Relaxed structures from a DFT study of these cases:
- Au on Si's site with added H near the interface of HfO2/SiO2 on Si0.75Ge0.25(001) strained to Si
- Au on Si's site near the interface of HfO2/SiO2 on Si0.75Ge0.25(001) strained to Si

They can include metastable forms and reference structures, such as a clean host or a free molecule. Learned potentials proposed many of the starting structures, and made any amorphous part.

A periodic cell (AuGe22H4Hf33O130Si99, charge -1), relaxed in HSE06:
289
Lattice="10.8885 0 0 0 10.8885 0 1.0626 -0.3853 38.1647" pbc="T T T"
O 2.84 2.755 0.08
O 8.31 8.129 0.132
Si 4.041 3.853 0.234
Si 9.472 9.263 0.214
Si 1.596 1.739 0.342
Si 1.995 7.062 0.303
Si 4.063 9.387 0.291
Si 7.201 6.981 0.415
Si 7.491 1.795 0.506
Si 9.128 3.559 0.506
Si 0.24 8.135 1.507
Si 8.507 0.043 1.641
Ge 2.825 0.051 1.559
Si 5.667 2.77 1.614
Si 3.063 5.502 1.638
Ge 5.58 8.177 1.64
Ge 8.296 5.385 1.746
Ge 0.062 2.748 1.772
Si 4.29 1.38 2.946
Ge 1.552 4.211 3
Si 9.806 6.788 2.966
Si 1.51 9.515 2.978
Ge 7.012 9.612 2.977
Si 6.904 4.08 3.138
Si 4.328 6.794 3.114
Si 9.758 1.283 3.178
Ge 8.398 8.157 4.35
Si 5.611 0.052 4.372
Ge 2.92 2.733 4.364
Si 8.341 2.708 4.425
Si 0.198 5.508 4.436
Si 2.904 8.191 4.367
Si 5.638 5.455 4.513
Si 0.246 10.834 4.473
Si 4.274 9.559 5.743
Si 1.567 1.361 5.803
Si 6.977 1.366 5.76
Si 4.246 4.099 5.794
Si 9.731 4.093 5.771
Si 7.035 6.813 5.806
Si 1.56 6.851 5.76
Si 9.735 9.514 5.784
Ge 5.608 2.714 7.148
Si 5.648 8.197 7.109
Si 2.946 0.033 7.151
Ge 8.36 0.005 7.153
Si 11.08 2.729 7.16
Ge 2.89 5.475 7.172
Si 8.414 5.473 7.158
Ge 11.064 8.143 7.182
Ge 7.005 4.131 8.524
Si 4.302 6.866 8.501
Si 7.006 9.49 8.524
Si 4.272 1.351 8.563
Si 9.727 1.383 8.556
Si 1.528 4.085 8.557
Si 9.722 6.788 8.609
Ge 1.554 9.574 8.556
Si 5.647 -0.054 9.863
Si 11.056 0.035 9.943
Si 2.98 2.804 9.896
Si 5.647 5.547 9.867
Si 8.364 8.188 9.947
Ge 8.287 2.681 9.983
Si 11.067 5.41 9.966
Ge 2.938 8.16 9.967
Si 1.611 1.401 11.171
Si 4.453 4.121 11.231
Si 6.826 1.302 11.321
Si 9.657 4.095 11.317
Si 1.555 6.761 11.337
Si 6.997 6.83 11.29
Si 4.351 9.543 11.299
Si 9.68 9.575 11.357
Ge 11.061 2.651 12.548
Ge 3.015 0.113 12.581
Si 3.064 5.46 12.663
Ge 8.308 5.477 12.74
Ge 5.682 8.179 12.747
Si 11.084 8.175 12.705
Si 8.252 0.037 12.798
Au 5.669 2.766 12.827
Ge 1.625 4.036 13.867
Si 1.645 9.579 13.867
Si 9.735 1.34 14.067
Si 9.746 6.84 14.091
Si 4.415 1.23 14.175
Si 4.252 6.86 14.174
Si 6.966 4.185 14.253
Ge 7.022 9.528 14.349
Si 2.693 2.435 15.224
Si 10.975 5.204 15.211
Si 0.537 0.168 15.28
Si 8.72 3.034 15.33
Si 3.226 8.682 15.34
Si 5.898 5.831 15.508
Si 5.013 10.285 15.481
Si 8.271 7.877 15.642
O 1.546 1.375 15.725
O 9.903 4.088 15.819
O 7.006 6.924 16.012
H 0.845 5.828 16.318
O 3.06 3.276 16.577
O 8.202 2.232 16.673
O 11.202 10.239 16.701
O 2.441 8.576 16.821
O 5.131 5.444 16.905
H 5.28 10.615 16.912
O 8.951 8.123 17.133
Si 1.285 9.353 17.663
Si 2.596 3.383 18.109
O 6.475 3.552 18.093
Si 7.872 2.737 18.159
O 10.063 5.939 18.174
O 1.078 3.988 18.251
Si 5.313 4.658 18.281
Si 9.81 7.526 18.367
O 11.231 8.286 18.437
O 9.222 3.506 18.675
O 2.675 1.92 18.768
O 3.826 4.218 18.789
Si 10.513 4.51 18.798
O 2.002 10.265 18.803
O 7.493 1.51 19.125
O 5.934 5.573 19.475
Si 2.066 0.744 19.658
O 9.018 7.743 19.806
O 11.442 1.227 20.036
O 6.664 10.083 20.139
Si 7.53 0.556 20.406
O 10.723 4.74 20.381
O 9.114 0.244 20.642
O 2.914 0.568 21.024
Si 6.37 5.179 20.976
Si 10.393 1.016 21.212
O 7.812 4.536 21.278
Si 9.192 7.978 21.395
Hf 5.996 8.787 21.439
O 5.269 4.151 21.614
O 6.358 6.649 21.687
O 7.052 1.221 21.793
O 3.241 5.76 21.84
O 10.339 8.943 21.81
Hf 9.714 4.459 21.973
O 10.042 2.404 22.056
O 4.156 8.227 22.069
O 9.317 6.568 22.25
O 7.837 8.543 22.204
O 2.835 3.149 22.336
O 1.557 7.71 22.317
Si 3.875 4.366 22.359
O 11.06 0.277 22.496
Si 3.013 7.188 22.541
O 5.426 10.241 22.734
Hf 3.119 1.033 22.921
O 11.268 4.799 23.317
Hf 0.699 9.237 23.299
Hf 7.567 6.618 23.488
O 2.598 9.959 23.452
Hf 6.571 0.843 23.674
O 4.876 1.921 23.73
O 1.582 1.818 23.892
O 3.831 4.592 24.016
O 6.46 4.995 23.999
Hf 10.433 1.542 24.103
O 8.845 4.858 24.121
O 8.401 1.976 24.163
O 3.34 7.202 24.214
O 5.874 7.592 24.231
Hf 1.835 3.827 24.34
Hf 4.447 9.183 24.283
O 11.456 7.827 24.828
Hf 10.415 6.031 24.887
O 8.716 7.434 24.948
O 10.634 10.612 24.896
O 6.215 10.148 25.053
O 3.708 0.324 25.244
Hf 7.495 3.599 25.179
Hf 5.033 5.907 25.159
O 10.996 3.056 25.423
O 1.364 5.48 25.62
O 6.565 1.67 25.683
Hf 4.527 2.178 25.862
O 2.706 3.002 26.058
O 5.578 3.998 26.106
Hf 2.149 7.31 26.172
O 3.702 8.766 26.188
O 6.69 6.26 26.5
O 3.744 6.016 26.675
O 8.605 9.759 26.683
O 9.78 5.992 26.767
Hf 6.823 -0.25 26.91
Hf 8.294 7.57 26.943
Hf 10.524 10.421 26.948
O 1.453 0.764 27.023
O 1.276 9.114 27.037
O 7.979 3.744 27.076
Hf 3.018 10.462 27.073
O 9.925 1.447 27.209
Hf 0.932 2.702 27.32
O 4.688 0.897 27.513
O 6.496 8.821 27.723
Hf 6.504 4.907 28.062
O 1.936 6.894 28.231
O 9.968 7.925 28.184
O 7.255 1.132 28.342
O 10.381 3.905 28.362
Hf 8.868 2.49 28.542
O 2.233 3.778 28.483
O 4.899 3.678 28.643
Hf 3.373 5.46 28.657
O 8.02 6.162 28.71
Hf 9.952 5.848 28.906
O 5.21 6.392 29.01
O 2.768 9.707 29.04
O 10.616 10.319 29.03
Hf 0.825 8.5 29.138
Hf 5.589 1.872 29.362
O 0.915 1.858 29.521
O 7.292 3.453 29.572
Hf 5.76 8.329 29.551
O 5.4 10.48 29.815
O 3.723 1.499 30.057
O 11.06 6.924 30.271
O 9.262 1.859 30.429
Hf 2.35 2.961 30.363
O 2.886 5.095 30.539
O 7.372 8.206 30.532
Hf 10.887 0.473 30.743
Hf 3.605 10.359 30.687
O 9.537 4.635 30.913
O 0.892 9.345 31.046
O 4.409 8.475 31.058
O 5.847 2.483 31.404
Hf 7.923 3.227 31.561
O 1.94 0.831 31.76
O 1.057 3.671 31.824
Si 10.577 4.479 32.128
Si 7.709 8.394 32.098
O 3.504 3.373 32.221
O 7.067 4.911 32.241
Hf 11.157 7.85 32.305
O 9.874 0.084 32.435
O 2.393 7.199 32.419
O 9.167 7.83 32.351
O 7.463 9.937 32.479
Hf 2.51 5.173 32.62
Si 4.823 2.584 32.672
O 7.807 1.689 32.787
O 11.236 5.795 32.774
O 6.504 7.576 32.912
O 3.206 9.825 32.86
O 4.244 1.102 33.029
Si 8.406 0.233 33.086
O 4.729 5.94 33.1
Hf 4.051 7.939 33.124
Si 2.736 0.459 33.15
O 9.765 3.569 33.232
Si 6.376 5.927 33.251
O 5.423 3.294 34.008
O 11.177 8.702 34.093
O 1.912 0.768 34.463
O 2.441 5.189 34.577
O 8.257 0.049 34.706
O 7.184 5.83 34.661
Si 9.977 3.413 34.895
O 3.415 7.595 34.974
O 11.504 2.865 35.227
O 8.787 2.479 35.414
O 9.622 4.889 35.429
O 9.258 7.443 35.398
O 3.479 2.512 35.479
Si 5.104 2.771 35.538
Si 10.75 8.12 35.529
Si 1.949 1.936 35.598
Si 8.481 6.042 35.628
Si 2.439 6.436 35.603
Si 7.799 1.22 35.72
O 6.189 1.545 35.656
O 11.82 6.962 35.869
O 5.435 3.762 36.786
O 10.808 9.187 36.777
O 1.862 1.239 37.05
O 2.84 5.865 37.069
O 7.862 5.975 37.12
O 8.113 0.762 37.221
H 5.775 9.574 37.247
H 10.671 3.598 37.342
O 4.008 7.911 37.974

A periodic cell (AuGe22H4Hf33O130Si99, charge -1, net moment 1 μB), relaxed in HSE06:
289
Lattice="10.8885 0 0 0 10.8885 0 1.0626 -0.3853 38.1647" pbc="T T T"
O 2.839 2.757 0.077
O 8.31 8.129 0.129
Si 4.04 3.854 0.233
Si 9.472 9.264 0.212
Si 1.596 1.74 0.34
Si 1.996 7.063 0.301
Si 4.064 9.387 0.288
Si 7.202 6.981 0.414
Si 7.492 1.796 0.503
Si 9.128 3.56 0.503
Si 0.24 8.136 1.504
Si 8.507 0.043 1.639
Ge 2.825 0.052 1.555
Si 5.667 2.77 1.61
Si 3.063 5.503 1.636
Ge 5.581 8.179 1.638
Ge 8.296 5.385 1.744
Ge 0.062 2.749 1.77
Si 4.293 1.378 2.942
Ge 1.552 4.211 2.998
Si 9.807 6.788 2.963
Si 1.511 9.516 2.975
Ge 7.014 9.612 2.975
Si 6.902 4.081 3.134
Si 4.328 6.796 3.111
Si 9.758 1.284 3.175
Ge 8.4 8.157 4.347
Si 5.611 0.049 4.371
Ge 2.926 2.735 4.358
Si 8.336 2.707 4.42
Si 0.197 5.507 4.434
Si 2.904 8.193 4.364
Si 5.639 5.459 4.511
Si 0.249 10.835 4.47
Si 4.276 9.555 5.745
Si 1.577 1.363 5.794
Si 6.976 1.364 5.758
Si 4.248 4.102 5.791
Si 9.723 4.093 5.762
Si 7.035 6.817 5.805
Si 1.56 6.852 5.756
Si 9.737 9.514 5.779
Si 2.953 0.035 7.149
Ge 8.359 -0.001 7.149
Ge 5.608 2.715 7.144
Si 11.082 2.73 7.137
Si 5.649 8.195 7.118
Ge 2.891 5.48 7.169
Si 8.41 5.473 7.156
Ge 11.065 8.145 7.18
Si 9.745 1.376 8.532
Si 1.511 4.093 8.536
Ge 7.003 4.128 8.525
Si 4.309 6.855 8.511
Si 7.002 9.498 8.533
Si 4.274 1.357 8.565
Si 9.716 6.791 8.604
Ge 1.563 9.572 8.55
Si 5.67 -0.018 9.878
Si 11.052 0.02 9.935
Si 2.943 2.8 9.869
Si 5.629 5.51 9.888
Si 8.353 8.177 9.949
Ge 8.329 2.686 9.951
Si 11.072 5.426 9.96
Ge 2.954 8.173 9.967
Si 1.595 1.399 11.158
Si 4.376 4.094 11.233
Si 6.896 1.336 11.315
Si 9.669 4.1 11.305
Si 1.555 6.784 11.331
Si 6.984 6.81 11.291
Si 4.368 9.564 11.296
Si 9.681 9.56 11.354
Ge 11.06 2.655 12.544
Ge 3.019 0.136 12.566
Ge 8.299 5.45 12.736
Si 3.041 5.477 12.657
Ge 5.684 8.181 12.743
Si 11.085 8.178 12.709
Si 8.273 0.032 12.783
Au 5.669 2.779 12.807
Ge 1.612 4.05 13.862
Si 1.654 9.595 13.861
Si 9.74 1.337 14.06
Si 9.737 6.831 14.086
Si 4.372 1.284 14.18
Si 4.253 6.865 14.167
Si 6.988 4.134 14.273
Ge 7.027 9.534 14.337
Si 2.659 2.458 15.236
Si 10.973 5.208 15.217
Si 0.535 0.176 15.278
Si 3.24 8.705 15.333
Si 8.748 3.022 15.353
Si 5.889 5.807 15.494
Si 5.026 10.326 15.457
Si 8.263 7.87 15.632
O 1.517 1.397 15.744
O 9.926 4.079 15.844
O 7.009 6.895 15.981
H 0.85 5.843 16.313
O 3.044 3.297 16.582
O 8.229 2.214 16.69
O 11.197 10.234 16.69
O 2.454 8.597 16.814
O 5.127 5.44 16.899
H 5.296 10.649 16.89
O 8.937 8.114 17.127
Si 1.285 9.356 17.654
Si 2.593 3.389 18.118
O 6.479 3.55 18.073
Si 7.875 2.736 18.166
O 10.057 5.939 18.171
O 1.077 3.994 18.267
Si 5.316 4.654 18.276
Si 9.805 7.526 18.359
O 11.23 8.282 18.418
O 9.219 3.509 18.691
O 2.674 1.921 18.766
O 3.832 4.216 18.794
Si 10.509 4.515 18.805
O 1.992 10.268 18.801
O 7.482 1.517 19.135
O 5.943 5.565 19.468
Si 2.062 0.747 19.657
O 9.02 7.748 19.801
O 11.44 1.233 20.036
O 6.66 10.084 20.139
Si 7.527 0.555 20.409
O 10.719 4.754 20.387
O 9.113 0.245 20.636
O 2.91 0.568 21.022
Si 6.367 5.179 20.975
Si 10.39 1.018 21.211
O 7.807 4.536 21.284
Si 9.189 7.98 21.391
Hf 5.991 8.789 21.44
O 5.264 4.154 21.61
O 6.353 6.651 21.682
O 7.055 1.216 21.799
O 3.236 5.761 21.838
O 10.336 8.945 21.807
Hf 9.71 4.46 21.976
O 10.038 2.406 22.055
O 4.15 8.229 22.066
O 9.313 6.571 22.247
O 7.834 8.544 22.201
O 2.832 3.15 22.335
O 1.552 7.71 22.317
Si 3.871 4.368 22.357
O 11.055 0.279 22.495
Si 3.008 7.189 22.54
O 5.419 10.244 22.735
Hf 3.118 1.034 22.92
O 11.265 4.8 23.318
Hf 0.694 9.238 23.297
Hf 7.564 6.62 23.484
O 2.594 9.96 23.451
Hf 6.568 0.842 23.678
O 4.874 1.923 23.731
O 1.58 1.818 23.891
O 3.828 4.594 24.014
O 6.457 4.997 23.997
Hf 10.43 1.543 24.102
O 8.842 4.861 24.12
O 8.399 1.978 24.165
O 3.336 7.204 24.213
O 5.87 7.594 24.227
Hf 1.832 3.827 24.34
Hf 4.442 9.184 24.282
O 11.452 7.828 24.827
Hf 10.412 6.033 24.887
O 8.712 7.435 24.947
O 10.63 10.613 24.895
O 6.212 10.148 25.054
O 3.706 0.323 25.242
Hf 7.492 3.601 25.177
Hf 5.03 5.908 25.157
O 10.994 3.056 25.423
O 1.361 5.481 25.62
O 6.562 1.671 25.685
Hf 4.524 2.179 25.861
O 2.704 3.003 26.058
O 5.575 3.999 26.103
Hf 2.146 7.311 26.172
O 3.699 8.767 26.188
O 6.686 6.261 26.499
O 3.742 6.017 26.674
O 8.601 9.761 26.683
O 9.776 5.993 26.767
Hf 6.819 -0.249 26.911
Hf 8.29 7.572 26.942
Hf 10.521 10.422 26.948
O 1.45 0.765 27.021
O 1.273 9.114 27.036
O 7.976 3.746 27.075
Hf 3.015 10.463 27.073
O 9.922 1.448 27.209
Hf 0.929 2.702 27.319
O 4.685 0.896 27.512
O 6.493 8.821 27.722
Hf 6.501 4.909 28.061
O 1.934 6.895 28.23
O 9.965 7.926 28.183
O 7.253 1.133 28.342
O 10.378 3.906 28.361
Hf 8.865 2.491 28.541
O 2.23 3.778 28.482
O 4.897 3.679 28.641
Hf 3.37 5.461 28.656
O 8.017 6.163 28.709
Hf 9.949 5.849 28.905
O 5.207 6.392 29.009
O 2.765 9.708 29.039
O 10.613 10.32 29.029
Hf 0.822 8.501 29.137
Hf 5.586 1.874 29.361
O 0.913 1.859 29.52
O 7.289 3.455 29.571
Hf 5.758 8.328 29.55
O 5.398 10.48 29.813
O 3.721 1.5 30.056
O 11.057 6.925 30.27
O 9.26 1.861 30.428
Hf 2.348 2.962 30.362
O 2.884 5.096 30.538
O 7.37 8.206 30.531
Hf 10.884 0.474 30.742
Hf 3.603 10.36 30.686
O 9.535 4.636 30.912
O 0.89 9.345 31.044
O 4.406 8.475 31.056
O 5.845 2.484 31.402
Hf 7.921 3.228 31.56
O 1.937 0.831 31.758
O 1.055 3.672 31.822
Si 10.575 4.48 32.127
Si 7.707 8.395 32.097
O 3.501 3.374 32.22
O 7.065 4.912 32.239
Hf 11.155 7.851 32.304
O 9.871 0.085 32.434
O 2.391 7.2 32.417
O 9.165 7.831 32.35
O 7.461 9.938 32.478
Hf 2.508 5.174 32.62
Si 4.821 2.585 32.671
O 7.805 1.69 32.786
O 11.234 5.796 32.772
O 6.501 7.577 32.911
O 3.204 9.826 32.858
O 4.242 1.103 33.027
Si 8.404 0.234 33.085
Si 2.734 0.46 33.149
O 4.727 5.941 33.1
Hf 4.049 7.939 33.124
O 9.763 3.57 33.231
Si 6.374 5.928 33.25
O 5.422 3.295 34.007
O 11.175 8.703 34.091
O 1.91 0.769 34.461
O 2.438 5.19 34.576
O 8.255 0.05 34.704
O 7.182 5.83 34.659
Si 9.976 3.414 34.894
O 3.412 7.596 34.973
O 11.503 2.866 35.225
O 8.786 2.48 35.413
O 9.621 4.89 35.427
O 9.256 7.444 35.396
O 3.478 2.513 35.477
Si 5.102 2.772 35.537
Si 10.748 8.121 35.527
Si 1.948 1.937 35.597
Si 8.48 6.043 35.627
Si 2.437 6.436 35.602
Si 7.798 1.221 35.719
O 6.188 1.546 35.655
O 11.818 6.963 35.867
O 5.434 3.763 36.784
O 10.807 9.188 36.775
O 1.861 1.24 37.048
O 2.838 5.865 37.067
O 7.861 5.976 37.118
O 8.113 0.763 37.219
H 5.776 9.575 37.243
H 10.672 3.599 37.34
O 4.01 7.911 37.971

A periodic cell (AuGe22H4Hf33O130Si99, charge -2), relaxed in HSE06:
289
Lattice="10.8885 0 0 0 10.8885 0 1.0626 -0.3853 38.1647" pbc="T T T"
O 2.841 2.757 0.059
O 8.314 8.128 0.112
Si 4.04 3.855 0.235
Si 9.473 9.266 0.215
Si 1.599 1.74 0.344
Si 1.998 7.066 0.307
Si 4.065 9.387 0.293
Si 7.203 6.985 0.417
Si 7.494 1.797 0.509
Si 9.129 3.561 0.506
Si 0.242 8.139 1.509
Si 8.507 0.043 1.643
Ge 2.827 0.053 1.56
Si 5.668 2.772 1.611
Si 3.063 5.504 1.64
Ge 5.584 8.181 1.643
Ge 8.299 5.388 1.745
Ge 0.065 2.752 1.772
Si 4.296 1.381 2.946
Ge 1.556 4.211 3.007
Si 9.81 6.79 2.969
Si 1.513 9.518 2.981
Ge 7.017 9.613 2.985
Si 6.905 4.082 3.135
Si 4.33 6.796 3.117
Si 9.762 1.285 3.179
Si 5.614 0.053 4.378
Ge 2.932 2.736 4.366
Si 8.338 2.709 4.424
Si 0.199 5.51 4.441
Si 2.907 8.195 4.372
Ge 8.403 8.157 4.358
Si 5.642 5.459 4.516
Si 0.252 10.839 4.477
Si 1.582 1.366 5.803
Si 6.978 1.369 5.766
Si 4.252 4.104 5.801
Si 9.725 4.095 5.77
Si 7.036 6.816 5.814
Si 1.563 6.854 5.765
Si 9.738 9.52 5.789
Si 4.278 9.561 5.753
Si 0.198 2.734 7.145
Si 5.651 8.199 7.122
Si 2.96 0.043 7.162
Ge 8.361 0.006 7.159
Ge 5.612 2.718 7.159
Ge 2.896 5.483 7.179
Si 8.407 5.47 7.167
Ge 11.068 8.149 7.188
Si 9.747 1.386 8.542
Si 1.522 4.09 8.548
Ge 7.005 4.128 8.548
Si 4.316 6.859 8.52
Si 6.999 9.504 8.54
Si 4.281 1.361 8.587
Si 9.717 6.792 8.61
Ge 1.568 9.576 8.56
Si 5.686 -0.01 9.899
Si 11.054 0.026 9.938
Si 2.962 2.818 9.895
Si 5.62 5.51 9.903
Ge 8.321 2.672 9.973
Si 11.075 5.428 9.963
Ge 2.956 8.173 9.975
Si 8.357 8.185 9.951
Si 1.599 1.403 11.16
Si 4.397 4.101 11.28
Si 9.67 4.104 11.304
Si 1.546 6.792 11.343
Si 6.988 6.819 11.29
Si 4.365 9.571 11.302
Si 6.884 1.346 11.359
Si 9.687 9.561 11.363
Ge 11.06 2.657 12.546
Ge 3.003 0.127 12.576
Si 3.032 5.486 12.643
Ge 8.32 5.477 12.732
Ge 5.681 8.182 12.746
Si 11.084 8.185 12.714
Si 8.278 0.026 12.769
Au 5.659 2.771 12.841
Ge 1.627 4.042 13.863
Si 1.646 9.592 13.868
Si 9.731 1.339 14.058
Si 9.747 6.84 14.09
Si 4.365 1.271 14.161
Si 7.001 4.159 14.224
Si 4.25 6.852 14.165
Ge 7.025 9.544 14.336
Si 2.659 2.423 15.227
Si 10.981 5.205 15.21
Si 0.524 0.179 15.279
Si 8.741 3.051 15.326
Si 3.239 8.69 15.326
Si 5.007 10.318 15.446
Si 5.917 5.807 15.471
Si 8.26 7.879 15.625
O 1.48 1.411 15.772
O 9.936 4.08 15.856
O 6.998 6.921 16
H 0.855 5.84 16.312
O 3.052 3.278 16.575
O 8.209 2.245 16.671
O 11.189 10.23 16.697
O 2.45 8.584 16.817
O 5.154 5.412 16.881
H 5.275 10.631 16.884
O 8.936 8.12 17.131
Si 1.283 9.349 17.644
Si 2.597 3.386 18.101
O 6.474 3.534 18.137
Si 7.878 2.732 18.154
O 10.054 5.938 18.178
O 1.081 3.99 18.265
Si 5.316 4.652 18.265
Si 9.807 7.528 18.351
O 11.231 8.281 18.43
O 9.221 3.501 18.697
O 2.679 1.927 18.777
O 3.828 4.223 18.786
Si 10.511 4.509 18.788
O 1.991 10.263 18.8
O 7.518 1.489 19.115
O 5.927 5.579 19.465
Si 2.061 0.744 19.643
O 9.023 7.745 19.805
O 11.437 1.229 20.031
O 6.667 10.076 20.137
Si 7.535 0.549 20.398
O 10.72 4.746 20.379
O 9.114 0.229 20.661
O 2.904 0.565 21.018
Si 6.36 5.176 20.962
Si 10.395 1.012 21.208
O 7.802 4.541 21.284
Si 9.189 7.973 21.391
Hf 5.992 8.777 21.424
O 5.261 4.149 21.607
O 6.343 6.642 21.686
O 7.047 1.219 21.783
O 3.233 5.759 21.84
O 10.326 8.942 21.829
Hf 9.71 4.456 21.957
O 10.039 2.4 22.056
O 4.151 8.226 22.075
O 7.828 8.529 22.199
O 2.825 3.15 22.332
O 9.317 6.564 22.252
O 1.551 7.71 22.319
Si 3.868 4.364 22.352
O 11.072 0.279 22.493
Si 3.007 7.186 22.541
O 5.434 10.229 22.727
Hf 3.108 1.032 22.908
O 11.259 4.795 23.315
Hf 0.696 9.239 23.3
Hf 7.56 6.608 23.476
O 2.599 9.96 23.451
Hf 6.568 0.839 23.661
O 4.87 1.913 23.718
O 1.579 1.819 23.894
O 3.827 4.586 24.012
O 6.451 4.987 23.998
Hf 10.429 1.544 24.095
O 8.837 4.856 24.123
O 8.397 1.974 24.16
O 3.333 7.197 24.214
O 5.869 7.583 24.231
Hf 1.829 3.826 24.335
Hf 4.446 9.179 24.275
O 11.449 7.829 24.829
Hf 10.408 6.032 24.877
O 8.706 7.431 24.941
O 10.63 10.614 24.893
O 6.211 10.145 25.048
O 3.706 0.321 25.246
Hf 7.489 3.596 25.174
Hf 5.027 5.903 25.156
O 10.99 3.054 25.422
O 1.357 5.48 25.615
O 6.557 1.668 25.675
Hf 4.518 2.175 25.848
O 2.699 3.005 26.058
O 5.572 3.996 26.11
Hf 2.144 7.309 26.169
O 3.697 8.762 26.184
O 6.683 6.261 26.499
O 3.738 6.013 26.673
O 8.6 9.761 26.678
O 9.775 5.994 26.761
Hf 6.815 -0.246 26.901
Hf 8.289 7.572 26.934
Hf 10.52 10.42 26.944
O 1.451 0.763 27.023
O 1.273 9.115 27.036
O 7.975 3.744 27.073
Hf 3.018 10.461 27.069
O 9.923 1.446 27.209
Hf 0.929 2.701 27.315
O 4.688 0.904 27.511
O 6.494 8.822 27.719
Hf 6.5 4.908 28.058
O 1.932 6.895 28.229
O 9.965 7.928 28.177
O 7.253 1.135 28.336
O 10.378 3.906 28.357
Hf 8.864 2.491 28.538
O 2.227 3.78 28.481
O 4.892 3.691 28.652
Hf 3.371 5.46 28.655
O 8.017 6.162 28.706
Hf 9.949 5.851 28.897
O 5.207 6.398 29.007
O 2.765 9.707 29.04
O 10.612 10.32 29.028
Hf 0.821 8.501 29.135
Hf 5.584 1.875 29.353
O 0.911 1.86 29.52
Hf 5.758 8.332 29.545
O 7.288 3.454 29.567
O 5.399 10.485 29.811
O 3.718 1.502 30.051
O 11.055 6.925 30.266
O 9.259 1.861 30.425
Hf 2.347 2.964 30.359
O 2.879 5.098 30.537
O 7.369 8.209 30.528
Hf 10.883 0.475 30.74
Hf 3.604 10.363 30.685
O 9.535 4.635 30.909
O 0.886 9.345 31.043
O 4.408 8.479 31.054
O 5.843 2.487 31.398
Hf 7.919 3.229 31.557
O 1.936 0.83 31.755
O 1.054 3.671 31.822
Si 10.573 4.479 32.125
Si 7.706 8.395 32.093
O 3.501 3.375 32.217
O 7.064 4.914 32.235
O 9.164 7.83 32.344
Hf 11.154 7.852 32.305
O 9.87 0.088 32.432
O 2.39 7.2 32.414
O 7.462 9.938 32.475
Hf 2.506 5.173 32.62
Si 4.821 2.586 32.669
O 7.802 1.689 32.778
O 11.234 5.796 32.768
O 6.502 7.578 32.908
O 3.203 9.826 32.856
O 4.242 1.101 33.017
Si 8.403 0.235 33.084
Si 2.733 0.46 33.147
O 4.728 5.942 33.096
Hf 4.048 7.94 33.123
O 9.761 3.571 33.228
Si 6.375 5.928 33.249
O 5.422 3.294 34.003
O 11.171 8.707 34.087
O 1.909 0.77 34.458
O 2.442 5.194 34.573
O 8.252 0.053 34.702
O 7.183 5.832 34.656
Si 9.975 3.415 34.895
O 3.412 7.598 34.968
O 11.504 2.866 35.217
O 8.782 2.481 35.404
O 9.62 4.893 35.421
O 9.255 7.446 35.386
O 3.477 2.514 35.464
Si 5.102 2.774 35.538
Si 10.746 8.125 35.528
O 6.187 1.546 35.649
Si 1.948 1.937 35.598
Si 8.48 6.046 35.629
Si 2.437 6.439 35.605
Si 7.797 1.222 35.722
O 11.816 6.963 35.852
O 5.435 3.766 36.779
O 10.81 9.189 36.771
O 1.863 1.24 37.045
O 2.836 5.871 37.067
O 7.86 5.979 37.117
O 8.116 0.766 37.218
H 5.775 9.573 37.245
H 10.665 3.59 37.335
O 4.014 7.909 37.966
